Simulation summary

We ran DFT-r2SCAN on Sb substituting for Si in manganese silicon nitride (Pna21, No. 33) (1/8 substitution) and found that its net spin magnetisation per cell is 1 μB and its maximum local spin moment is 3.913 μB. We ran PBE+D3(BJ) on Cd substituting for Ga (site 3 of 4) in Ga4Te3Se (P3m1, No. 156) (Cd doping level: 6.25%) (remark: doubtful: the moment doesn't fit the electron count, so bands are partly filled on this k-mesh) and found that its net spin magnetisation per cell is 0.552 μB and its maximum local spin moment is 0.029 μB. We ran PW91 on Bi substituting for Zr in Ba2TiZrO6 (Fm-3m, No. 225) (1/4 substitution) (remark: doubtful) and found that its net spin magnetisation per cell is 0.407 μB and its maximum local spin moment is 0.079 μB. We ran DFT-PBE on F substituting for O (site 2 of 2) in BaSr2Ti3O9 (P-3m1, No. 164) (1/18 substitution) (remark: doubtful) and found that its net spin magnetisation per cell is 0.115 μB and its maximum local spin moment is 0.027 μB. When a neutral Cs vacancy in Cs2O (R-3m) (36-atom cell) is calculated with PBE+D3, the net spin magnetisation per cell is 0.999 μB and the maximum local spin moment is 0.159 μB. We ran DFT-PBEsol on a neutral Na vacancy (3-fold site) in Na6PBi (P-6m2) (24-atom cell) (remark: doubtful: the moment doesn't fit the electron count, so bands are partly filled on this k-mesh) and found that its net spin magnetisation per cell is 0.565 μB and its maximum local spin moment is 0.076 μB. When C substituting for N (next to 3 Ge) in Ge3Si3N8 (R3) (1 in 16) is calculated with DFT-PBEsol, the net spin magnetisation per cell is 0.999 μB and the maximum local spin moment is 0.365 μB. When a neutral B monovacancy in Al2BP3 (I-4m2, No. 119) (30-atom simulation cell) is calculated with DFT-PBE (remark: doubtful), the net spin magnetisation per cell is 0.000 μB and the maximum local spin moment is 0.000 μB.